{"formula": "Sr₂PbZrO₆", "sg": "Fm3̄m", "case": "at 5 GPa", "xc": "DFT (r2SCAN)", "lattice constant a [Å]": 8.289, "density [g/cm³]": 6.643, "mean distance to the nearest neighbour [Å]": 2.226, "shortest distance from Pb to its first shell of neighbours [Å]": 2.102, "longest distance from Pb to its first shell of neighbours [Å]": 2.102, "change in volume [%]": -3.069}